Simulation summary

r2SCAN predicts that Pd_Hf in baddeleyite-type hafnium dioxide (charge 0) (remark: such values missed their lab check, which had only other elements) has an initial-state Hf 4f binding-energy shift from the perfect crystal (one atom 3.1 Å from the defect's centre) of 0.04 eV, an initial-state Hf 4f binding-energy shift from the perfect crystal (one atom 3.3 Å from the defect's centre) of 0.10 eV, an initial-state Hf 4f binding-energy shift from the perfect crystal (one atom 3.4 Å from the defect's centre, the lower in value of 2 sorts there) of -0.03 eV, an initial-state Hf 4f binding-energy shift from the perfect crystal (one atom 3.4 Å from the defect's centre, the higher in value of 2 sorts there) of 0.05 eV, an initial-state Hf 4f binding-energy shift from the perfect crystal (one atom 3.6 Å from the defect's centre, the lower in value of 2 sorts there) of -0.21 eV and an initial-state Hf 4f binding-energy shift from the perfect crystal (one atom 3.6 Å from the defect's centre, the higher in value of 2 sorts there) of -0.12 eV.